First-principles data

r2SCAN+rVV10 predicts that the reaction O-H* + VOCl3 → O-VOCl2* + HCl (first ligand exchange) on hydroxylated α-Al2O3(0001), with 15.3 bridging OH per nm² (1.37 nm² cell) (remark: the saddle covers only a later part of the step) has a ΔE_ZPE for the forward barrier, measured from the beginning of the path of -0.06 eV and a zero-point vibrational energy (ZPVE) correction to the TS energy, relative to the separated reactants of -0.07 eV.
r2SCAN+rVV10 gives the reaction O-H* + Ta(NMe2)5 → O-Ta(NMe2)4* + HNMe2 (first ligand exchange) on Si(100)-(2×1), with one OH and one H on each dimer, and every OH on the same side of the row (1.18 nm² cell) a ΔE_ZPE for the forward barrier from the adsorbed state of -0.04 eV, a ZPE contribution to the barrier height measured from the separated reactants of -0.04 eV, a vibrational zero-point contribution to the adsorption energy ΔE_ads in the pre-reaction complex of 0.01 eV and a ΔE_ZPE of reaction, separated products minus separated reactants of 0.01 eV.
r2SCAN+rVV10 gives the etch step CH2F2(g) → CH2F (on 1 Ge) + F (on 1 Ge) (CH2F2 breaking its C-F bond) on bare Ge(111), with adatoms and rest atoms (2×2) (simulation cell of 1.66 nm²) a ZPE(TS) − ZPE(adsorbed reactant) of -0.04 eV, a zero-point vibrational energy (ZPVE) contribution to the transition state energy relative to isolated reactants of -0.04 eV, a ZPE(adsorbed reactant state) − ZPE(separated reactants) of 0.01 eV and a ΔE_ZPE for forming the product from the separated reactants of -0.02 eV.
r2SCAN+rVV10 gives the etch step (*O)SiF2(CH3) + HCl(g) → *OH + SiClF2(CH3)(g) (HCl breaking the last Si-O back bond) on α-cristobalite SiO2(101) with 4.9 single silanols per nm² (1.63 nm² cell) a ZPE(TS) − ZPE(adsorbed reactant) of 0.08 eV, a zero-point vibrational energy (ZPVE) contribution to the transition state energy relative to isolated reactants of 0.13 eV, a ZPE(adsorbed reactant state) − ZPE(separated reactants) of 0.05 eV and a zero-point vibrational energy (ZPVE) correction to the reaction energy, with reactants and products at infinite separation of 0.10 eV.